Simulation summary

Within DFT-r2SCAN, hexagonal NbLuB₄ (space group P6/mmm) is found to have a real part of the dielectric function at 633 nm of 3.0 and an imaginary part of the dielectric function at 633 nm of 23.

Within r2SCAN+U, cubic AmCu₆O₈Cl (space group Fm3̄m) is found to have a real part of the dielectric function at 633 nm of 7.0 and an imaginary part of the dielectric function at 633 nm of 3.2.

La2Pt6ZnP (space group Pmmn) was studied in DFT-r2SCAN, where its real part of the dielectric function at 633 nm equals 1.2 and its imaginary part of the dielectric function at 633 nm equals 19.

trigonal Ga₂Pd₃Hf (space group P3̄m1) was studied in DFT-r2SCAN, where its real part of the dielectric function at 633 nm equals -1.8 and its imaginary part of the dielectric function at 633 nm equals 13.